DFT results

triclinic RhO₂F₆ in #2, pressure: 4 GPa by MACE-MPA-0+D3(BJ) (machine-learned potential) (remark: without LO-TO splitting) → highest zone-center phonon frequency 1701 cm⁻¹
tetragonal AsGaO₂S in #99 by vdW-DF2 → lowest optical phonon at the zone centre (negative if imaginary) -181.5 cm⁻¹
orthorhombic Cu₂NaKBr₄ in #23 by evGW0@r²SCAN → calculated band gap 4.03 eV
RbAgAu2Se2 in C2/m by LDA → formation energy -0.35 eV per atom
tetragonal CuIrW₂ in #139 by HSE → volume 14.3 Å³ per atom
orthorhombic NbTaV₂C₄ in #47 by BEEF-vdW → volume 10.3 Å³ per atom
orthorhombic ScGe₂ in #63, biaxially strained by +2% in the (001) plane, cell otherwise fixed by LDA (VWN) → density of states within about 0.2 eV of the Fermi level 0.450 states/eV per atom
cubic Cu₃Nb in #221 by r²SCAN+SOC → density of states within about 0.2 eV of the Fermi level 1.607 states/eV per atom
tetragonal Ga₃PAs₂ in #119, biaxially strained by +2.4% in the (001) plane, cell otherwise fixed by HSE → calculated smallest direct gap 1.317 eV
In4GaP4Sb in Imm2 by LDA → formation energy -0.17 eV per atom
tetragonal SnAlCuS₄ in #82, cell parameters taken from CuAlSnSe₄ by HSE → mean distance to the nearest neighbour 2.349 Å, mean distance from the S site to its 3 nearest neighbours 2.401 Å
orthorhombic Pt₈La₂SrBa in #71 by r²SCAN → lowest optical phonon at the zone centre (negative if imaginary) 39.16 cm⁻¹
tetragonal PtPd₂V in #123, (100) plane strained biaxially by -0.8% by r²SCAN → volume 14.5 Å³ per atom
delafossite AlCuO₂ in #166, uniaxial strain ∥ [0001]: +2% by MS-PBEl → energy relative to the unstrained cell 5.923 meV/atom, uniaxial stress, positive in tension 10.13 GPa
Sr2CuZn in R3m, on the lattice of Sr2PtZn by GGA-PBEsol → lowest optical phonon at the zone centre (negative if imaginary) 68.60 cm⁻¹
CsAgH3 in I4/mmm by GGA-PBEsol → mean electron effective mass 0.86 electron masses